[the study of a defect (r2SCAN+rVV10, against HSE06's band edges)] CuZnAlTe3 (Cm), interstitial H: defect's formation energy in mid-gap, under the growth that favours it = 1.14 eV
[HSE06 hybrid DFT] Li₅ZnNbN₄ (Pmmn): calculated band gap = 3.83 eV
[r2SCAN+rVV10] KCr₂Te₄ (P2₁/m) (remark: the magnetic order is undecided): largest atomic moment = 3.06 μB, magnetisation = 0.30 T, size of the spin polarisation at Fermi level = 41 %, lead of parallel spins over the best other order = 0.0 meV per magnetic atom
[the study of adsorption in BEEF-vdW (on RPBE's structures)] MgPd2Al (I4/mmm), (114) surface, slab: large: spread of the adsorption energy of H over BEEF-vdW's ensemble = 0.08 eV, spread of the adsorption energy of CO over BEEF-vdW's ensemble = 0.12 eV, spread of the adsorption energy of H less that of CO over BEEF-vdW's ensemble = 0.08 eV
[r2SCAN meta-GGA] CsCeZnSe₂S (Cmcm): energy of formation = -1.69 eV per atom
[r2SCAN+rVV10] Rb₃AsSe₃ (P2₁3): volume = 36.0 Å³ per atom
[r2SCAN meta-GGA] PdSn₂ (Cmce), (311) facet: surface energy = 0.64 J/m²
[the study of doping limits (r2SCAN, against HSE06's band edges)] Be₄TeO₇ (P6₃mc): p-type doping limit above the valence-band top = 0.81 eV
[HSE06 hybrid DFT] orthorhombic perovskite calcium hafnium sulfide: calculated least direct gap = 1.49 eV, calculated band gap with spin-orbit coupling = 1.49 eV
[r2SCAN+U] PdTi11O24 (C222): volume = 11.5 Å³ per atom
[r2SCAN+rVV10] Pd₃S₈ (R-3), temperature: 800, phases: crystal: volume of the crystal at 800 K, by ab initio dynamics = 18.61 Å³ per atom
[G0W0@r2SCAN (with r2SCAN's spin-orbit coupling added)] Ca₂SnO₄ (calcium orthostannate) (Pbam): calculated least direct gap by G0W0 with spin-orbit coupling = 5.21 eV, calculated excess of the least direct gap over the band gap by G0W0 with spin-orbit coupling = 0.03 eV
[r2SCAN meta-GGA] Ca₂NbSbO₇ (Ima2): energy of formation = -2.75 eV per atom
[r2SCAN, with faces that a learned potential relaxed and DFT didn't] MoO₃ (molybdenum trioxide) (P2₁3): formation energy of a 5 nm particle, from slabs that a learned potential relaxed and DFT didn't = -1.978 eV per atom
[HSE06 hybrid DFT] Li₂MgSiTe₄ (Pmn2₁): calculated least direct gap = 2.44 eV, calculated band gap with spin-orbit coupling = 2.08 eV, density = 3.93 g/cm³, energy above competing phases = 3 meV/atom
[r2SCAN meta-GGA] La₃Ge₅ (P-62m): lowest plasma frequency of any direction = 2.59 eV, highest plasma frequency of any direction = 3.04 eV, plasma frequency along a = 2.59 eV, plasma frequency along b = 2.59 eV, plasma frequency along c = 3.04 eV, root-mean-square Fermi velocity = 4.07 10⁵ m/s